DFT results

With r²SCAN with HSE06's shift, we obtain for a-Ge₁₆Sb₉S₇₅ (remark: a learned potential made the glass; this method failed a lab check: Tauc gap, between like materials) a computed optical band gap Eg from the Tauc plot of 2.33 eV.